When BiAt₃ (space group R3̄) is calculated with vdW-DF2 (remark: without LO-TO splitting), the highest optical phonon frequency at Γ is 103 cm-1.

When intermetallic NiCu₂Al₄ (space group Cmmm) is calculated with PBEsol (remark: without LO-TO splitting), the highest optical phonon frequency at Γ is 374 cm-1.

When In5P3Sb2 (space group Imm2) is calculated with PET-MAD-S 1.6 (machine-learned potential) (remark: without LO-TO splitting), the highest optical phonon frequency at Γ is 326 cm-1.

We ran PBEsol on CsCl-type ScCu (remark: without LO-TO splitting) and found that its highest optical phonon frequency at Γ is 194 cm-1.